Calculated properties

With ωB97M-V//ωB97X-D3(BJ), we obtain for gaseous CF2ClCF2Cl (name: 1,2-dichlorotetrafluoroethane) a Cl 3p share of the extra electron's orbital in the much stretched anion of 41 %, a C 2p share of the extra electron's orbital in the much stretched anion of 31 %, a F 2p share of the extra electron's orbital in the much stretched anion of 10 %, a C 2s share of the extra electron's orbital in the much stretched anion of 10 %, a share of the extra electron's orbital in the much stretched anion that lies outside the free atoms' occupied shells of 6 % and a root-mean-square radius of the extra electron's orbital in the much stretched anion of 2.0 Å.

Calculations on gaseous C2F5Cl (name: chloropentafluoroethane) with ωB97M-V//ωB97X-D3(BJ) yield a Cl 3p share of the extra electron's orbital in the much stretched anion of 46 %, a C 2p share of the extra electron's orbital in the much stretched anion of 27 %, a F 2p share of the extra electron's orbital in the much stretched anion of 11 %, a C 2s share of the extra electron's orbital in the much stretched anion of 10 %, a share of the extra electron's orbital in the much stretched anion that lies outside the free atoms' occupied shells of 5 % and a root-mean-square radius of the extra electron's orbital in the much stretched anion of 1.8 Å.